PET-OMat-S (machine-learned potential) gives InGa6As4Sb3 in Cm, No. 8 (remark: without LO-TO splitting) a highest phonon wavenumber at q = 0 (without LO–TO splitting) of 241 cm^-1.
CAM-B3LYP predicts that Pb3Hg5Te8 in P3m1, No. 156 has a calculated E_g^dir of 2.675 eV.
SCAN+rVV10 gives PdRu5Ge3 in Amm2, No. 38 a density of electronic states g(E) within roughly 0.2 eV on either side of the Fermi level of 0.790 states/eV per atom.
MACE-MPA-0 (machine-learned potential) gives TiV2Cr in Fm-3m, No. 225 a cell volume per atom of 13.6 Å³/atom.
HSE06 gives BaZrPbO5 in C2/c, No. 15 (-1% (100) biaxial strain) a calculated E_g^dir of 2.877 eV, a ΔE vs. the undeformed cell of 2.177 meV per atom and a mean in-plane stress σ_∥ (positive = tensile) of -2.220 GPa.
HISS gives C2Cl3N in Cmc21, No. 36 (at 3 GPa) a calculated E_g^dir of 6.822 eV and a m_h* (harmonic average over directions) of 1.726 m₀.
mBEEF predicts that Nb2TaAl in P4/mmm, No. 123 has a formation energy of -0.18 eV/atom.
HSE06 predicts that Mn3As2O8 in P-1, No. 2 (remark: not the ground state) has a calculated band-gap energy of 2.71 eV.
PET-MAD-S 1.6+D3(BJ) (machine-learned potential) predicts that Zn6SSe2Te3 in Amm2, No. 38 has a polycrystalline shear wave velocity of 2.230 km/s and a θ_D from elastic constants of 255.1 K.
HSE06 predicts that NaLi2Rh3Se6 in R-3, No. 148 has a calculated E_g^dir of 1.710 eV.
PET-OMat-S (machine-learned potential) gives V2AgO6 in P-1, No. 2 a lowest zone-center optical phonon frequency (negative if imaginary) of 90.91 cm^-1.
LDA predicts that a two-dimensional crystal of InSiTe3 (biaxial in-plane strain ε = -3%) has an IP of 5.01 eV.
LDA predicts that K2LiMnH6 in P-3m1, No. 164 has a cell volume per atom of 12.4 Å³/atom.
PBEsol gives Nb5MnPt4 in P4/mmm, No. 123 a calculated band-gap energy of 0.00 eV.
PET-MAD-S 1.6 (machine-learned potential) predicts that In5GaAl2N4As4 in Pm, No. 6 has a lowest zone-center optical phonon frequency (negative if imaginary) of 39.47 cm^-1.
PBEsol predicts that W6NiGa in Pm-3 (+1.2% biaxial strain in the (110) plane) has a cell volume per atom of 15.0 Å³/atom.
TASK gives Se2S in C2, No. 5 (remark: doubtful) a m_h* (harmonic average over directions) of 0.504 m₀.
HSE06+D3 gives Te2PtS6 in C2/m, No. 12 a shortest bond length from Pt to its first coordination sphere of 2.350 Å and a longest Pt bond length in the first coordination shell of 2.372 Å.
WC gives LiNO3 (lithium nitrate) in R-3c, No. 167 (uniaxial [1-100] strain of +1.5%) an effective mass of electrons of 3.98 m₀.
HISS predicts that CoCu3 in P4/nmm, No. 129 has a calculated band-gap energy of 0.00 eV.
PBE+U predicts that PbMnO2 in R-3m, No. 166 has a formation energy of -1.53 eV/atom.
HSE06+D3(BJ) predicts that C12H16Cl2AgN4O2 in P-1 (remark: doubtful: a missing or small moment may come from starting with too little spin, or none) has a calculated band-gap energy of 0.00 eV.
r²SCAN predicts that BaZrO3 (barium zirconate) in I4/mcm, No. 140 (sheared by +6.75% between the [100] and [001] axes) (remark: doubtful) has a m_h* (harmonic average over directions) of 1.684 m₀.
PET-MAD-S 1.6+D3(BJ) (machine-learned potential) predicts that C46H54Si2 in P-1, No. 2 (remark: without LO-TO splitting) has a highest phonon wavenumber at q = 0 (without LO–TO splitting) of 3210 cm^-1.